BaPbTiSnO6 (Imm2)
functional: PBE
remark: doubtful
conduction-band effective mass: 1.97 m_0

CoNiGeSi (Pmn21), (010) face, film thickness 10.5 Å
functional: r2SCAN
density of states within about 0.2 eV of the Fermi energy: 0.728 states/eV per atom